{"formula": "SiN2H6F4", "sg": "P21/c, no. 14", "xc": "r2SCAN+rVV10", "electron effective mass at 5° from [101] [m_0]": 0.54, "electron effective mass at 18° from [10−1] [m_0]": 0.58, "electron effective mass along [010] [m_0]": 0.59}
{"formula": "PtZnLa2O6", "sg": "R-3, no. 148", "xc": "r²SCAN", "conduction-band effective mass parallel to the ab plane [m_0]": 1.3, "conduction-band effective mass along c [m_0]": 1.1}
{"formula": "MgPb2Na2O6", "sg": "C2/m, no. 12", "xc": "r²SCAN", "effective electron mass at 2° to the a direction [m_0]": 0.32, "electron effective mass along [010] [m_0]": 0.33, "electron effective mass at 2° from the normal to the ab plane [m_0]": 0.52}
{"formula": "C32H32Br2N4Pd", "sg": "P-1, no. 2", "xc": "r2SCAN+rVV10", "[110]-direction electron mass [m_0]": 8.1}
{"formula": "Li2FeGeO4", "sg": "Pmn21", "xc": "r2SCAN+U", "conduction-band effective mass along c [m_0]": 0.44, "electron effective mass along [010] [m_0]": 0.48, "electron mass parallel to the a-axis [m_0]": 0.52}
{"formula": "MnAt2", "sg": "P-3m1, no. 164", "xc": "r2SCAN+rVV10", "conduction-band effective mass parallel to the ab plane [m_0]": 1.5, "conduction-band effective mass along c [m_0]": 16}
{"formula": "Cm3NbO7", "sg": "Cmcm, no. 63", "xc": "r²SCAN", "conduction-band effective mass along c [m_0]": 0.94, "electron effective mass along [010] [m_0]": 2.6, "electron mass parallel to the a-axis [m_0]": 4.8}
{"formula": "AlScMgO4", "sg": "R3m, no. 160", "xc": "r²SCAN", "conduction-band effective mass parallel to the ab plane [m_0]": 1.8}
{"formula": "Cs2LiInAs2", "sg": "Ibam", "xc": "r2SCAN+rVV10", "electron mass parallel to the a-axis [m_0]": 0.39, "conduction-band effective mass along c [m_0]": 0.55, "electron effective mass along [010] [m_0]": 1.6}
{"formula": "WNa3O3N", "sg": "Pmn21, no. 31", "xc": "r²SCAN", "electron mass parallel to the a-axis [m_0]": 0.77, "electron effective mass along [010] [m_0]": 0.79, "conduction-band effective mass along c [m_0]": 0.90}
{"formula": "Al2Ca3N4", "sg": "C2/m, no. 12", "xc": "r²SCAN", "electron effective mass at 11° from [101] [m_0]": 0.26, "electron effective mass along [010] [m_0]": 0.53, "electron effective mass at 8° from [10−1] [m_0]": 0.57}
{"formula": "Np2Tl3NaS6", "sg": "C2/m, no. 12", "xc": "r2SCAN+rVV10", "electron mass parallel to the a-axis [m_0]": 6.0, "effective mass of electrons along the ab-plane normal [m_0]": 12, "electron effective mass along [010] [m_0]": 15}
{"formula": "CaRbSbBr6", "sg": "P312, no. 149", "xc": "r2SCAN+rVV10", "conduction-band effective mass parallel to the ab plane [m_0]": 1.3, "conduction-band effective mass along c [m_0]": 0.85}
{"formula": "InMnCl3", "sg": "C2/m, no. 12", "xc": "r2SCAN+U+rVV10", "electron effective mass along [010] [m_0]": 0.34, "effective electron mass at 3° to the a direction [m_0]": 14, "electron effective mass at 3° from the normal to the ab plane [m_0]": 39}
{"formula": "SnZnF4", "sg": "P-1, no. 2", "xc": "r²SCAN", "effective electron mass at 15° to the c direction [m_0]": 0.47, "electron effective mass at 28° from [1−10] [m_0]": 0.84, "electron effective mass at 22° from the normal to the ac plane [m_0]": 0.95}
{"formula": "GaNbO4", "sg": "P2/c", "xc": "r²SCAN", "electron effective mass at 18° from the normal to the ab plane [m_0]": 0.70, "electron effective mass along [010] [m_0]": 1.7, "effective electron mass at 18° to the a direction [m_0]": 2.0}
{"formula": "C10H14Cl2N2O2Pd", "sg": "P-1, no. 2", "xc": "r2SCAN+rVV10", "electron effective mass at 5° from [111] [m_0]": 4.7, "electron effective mass at 10° from [11−1] [m_0]": 6.9}
{"formula": "CrLi3Na3Br8", "sg": "C2/m, no. 12", "xc": "r2SCAN+U+rVV10", "electron effective mass along [010] [m_0]": 1.8, "conduction-band effective mass along c [m_0]": 2.9, "m_e* (⊥ bc) [m_0]": 20}
{"formula": "Ag2SrSiSe2S2", "sg": "C2, no. 5", "xc": "r²SCAN", "electron effective mass along [010] [m_0]": 0.18, "effective electron mass at 8° to the c direction [m_0]": 0.27, "electron effective mass at 8° from the normal to the bc plane [m_0]": 0.43}
{"formula": "TeSO4", "sg": "Ima2, no. 46", "xc": "r²SCAN", "electron mass parallel to the a-axis [m_0]": 0.30, "conduction-band effective mass along c [m_0]": 1.7, "electron effective mass along [010] [m_0]": 4.4}
{"formula": "PaCs3Te4", "sg": "Cmmm, no. 65", "xc": "r2SCAN+rVV10", "conduction-band effective mass along c [m_0]": 2.6}
{"formula": "AcBiOS2", "sg": "P4/nmm", "xc": "r²SCAN", "conduction-band effective mass parallel to the ab plane [m_0]": 0.15, "conduction-band effective mass along c [m_0]": 28}
{"formula": "TaOSe", "sg": "P21/c, no. 14", "xc": "r2SCAN+rVV10", "effective electron mass at 10° to the c direction [m_0]": 0.31, "electron effective mass along [010] [m_0]": 0.39, "electron effective mass at 10° from the normal to the bc plane [m_0]": 1.6}
{"formula": "C8H7BrN2", "sg": "P21/c, no. 14", "xc": "r2SCAN+rVV10", "electron effective mass along [010] [m_0]": 3.8, "electron effective mass at 32° from [10−1] [m_0]": 4.0, "electron effective mass at 20° from [101] [m_0]": 9.9}